EuNi9In2 in P4/mbm | r²SCAN | Eu 5d projected DOS at the Fermi level (states/eV per Eu atom) 0.22 | Eu 4f projected DOS at the Fermi level (states/eV per Eu atom) 1.78 | Ni 3d projected DOS at the Fermi level (states/eV per Ni atom) 0.71 | In 5s projected DOS at the Fermi level (states/eV per In atom) 0.058 | In 5p projected DOS at the Fermi level (states/eV per In atom) 0.20